Within r²SCAN, Zr₂PdAu₃Al₂ (P3m1) is found to have a permittivity at 633 nm (ε1) of 12 and a permittivity at 633 nm (ε2) of 18.

Within r²SCAN, CuZnSi2O6 (C2/c) is found to have a net magnetic moment of 0.00 μB/atom.

KBiCl₄ (C2/c) was studied in r²SCAN+rVV10 shifted to the HSE06 gap, where its onset of direct absorption at 1 per μm equals 4.88 eV, its theoretical onset above band gap equals 0.04 eV, its onset of direct absorption at 10 per μm equals 4.96 eV, its direct absorption at 589 nm equals 0.00 per μm and its efficiency of an ideal solar cell 0.5 μm thick by direct absorption equals 0.0 %.

Within HSE, BaMgNiF₇ (P2₁/c) is found to have a theoretical least direct gap of 3.11 eV.

Within r²SCAN, Mg₅Pd₆Zn (Immm) is found to have a formation energy of -0.70 eV/atom.

SrIr₄In₈ (I4/mmm) was studied in r²SCAN, where its unscreened plasma energy of free electrons equals 4.18 eV, its least unscreened plasma energy over polarisations equals 3.36 eV, its lowest plasmon equals 12.94 eV, its plasmonic quality −ε1/ε2 at 633 nm equals 0.23, its sunlight absorbed by an opaque piece equals 41 % and its daylight through a 10 nm film equals 43 %.

Ag₃BS₄ (Pmn2₁) was studied in r²SCAN, where its mean Bader basin volume (Ag) equals 19.6 Å³, its mean Bader basin volume (B) equals 3.5 Å³ and its mean Bader basin volume (S) equals 22.8 Å³.

Sr₅Ga₃ (I4/mcm) was studied in r²SCAN, where its bulk modulus equals 26 GPa.

Within r²SCAN+U, V₄O₉ (C2/m) is found to have a bulk over shear modulus of 1.52, a longitudinal sound speed of 5.62 km/s, a transverse sound speed of 3.33 km/s, a mean sound speed of 3.69 km/s, a Debye temperature of 461 K and a minimum lattice thermal conductivity of 1.2 W/(m K).

ScPd2Zn (I4/mmm) was studied in r²SCAN, where its permittivity at 633 nm (ε1) equals -1.7 and its permittivity at 633 nm (ε2) equals 18.

Rb₄Mg₃VF₁₂ (Im3̄m) was studied in r²SCAN+U, where its net magnetic moment equals 0.15 μB/atom.

Within r²SCAN, Ba₂CoIrGa₆ (R3̄m) (remark: metallic, and in good metals electrons carry most of the heat) is found to have a bulk over shear modulus of 2.37, a longitudinal sound speed of 4.15 km/s, a transverse sound speed of 2.16 km/s, a mean sound speed of 2.41 km/s, a Debye temperature of 259 K and a minimum lattice thermal conductivity of 0.61 W/(m K).

Within r²SCAN, Y₂PdIn (P4/mmm) is found to have an interband ε2 (0.5 eV) of 27, an interband ε2 (0.75 eV) of 35, an interband ε2 (1 eV) of 25, an interband ε2 (1.25 eV) of 21, an interband ε2 (1.5 eV) of 16 and an interband ε2 (2 eV) of 16.

Within r²SCAN+U, Cs₂TlMoF₆ (Fm3̄m) is found to have a bulk over shear modulus of 2.90, a longitudinal sound speed of 3.23 km/s, a transverse sound speed of 1.57 km/s, a mean sound speed of 1.77 km/s, a Debye temperature of 191 K and a minimum lattice thermal conductivity of 0.47 W/(m K).

Hf₂CuGe₂ (C2/m) was studied in r²SCAN, where its volume equals 16.7 Å³/atom.

IrTe₂Cl (R3m) was studied in r²SCAN+rVV10, where its electron mass (in the ab plane) equals 0.82 m_e and its electron mass (along c) equals 5.3 m_e.

Within r²SCAN+rVV10, LaZnAsSe (R3̄m) is found to have a hole mass (in the ab plane) of 1.5 m_e and a hole mass (along c) of 0.47 m_e.

Within r²SCAN, rhombohedral Pr₂Fe₁₇ is found to have a formation energy of 0.07 eV/atom.

Within r²SCAN, HgCd₂O₂Cl₂ (C2/m) is found to have a volume of 19.8 Å³/atom.

Within r²SCAN, Nb₄CAs₂ (Pbam) is found to have an electrons per atom (filled shells, As 4p) of 3.5 and a band centre from the Fermi level (filled shells, As 4p) of -4.42 eV.

Fe₂MnGe (Fm3̄m) was studied in r²SCAN (remark: metallic, and in good metals electrons carry most of the heat), where its bulk over shear modulus equals 2.14, its longitudinal sound speed equals 5.15 km/s, its transverse sound speed equals 2.76 km/s, its mean sound speed equals 3.08 km/s, its Debye temperature equals 400 K and its minimum lattice thermal conductivity equals 1.1 W/(m K).

Na₅AgO₄ (C2/m) was studied in r²SCAN, where its nearest neighbours (Ag–O) equals 2.04 Å and its nearest neighbours (Na–O) equals 2.26 Å.

Within r²SCAN, Sr₃Au₉In₂ (Immm) is found to have an interband ε2 (3 eV) of 5.7 and an interband ε2 (5 eV) of 5.3.

RbMgNiCl₆ (C2) was studied in r²SCAN+U+rVV10, where its nearest neighbours (Ni–Cl) equals 2.25 Å, its nearest neighbours (Mg–Cl) equals 2.41 Å and its nearest neighbours (Rb–Cl) equals 3.22 Å.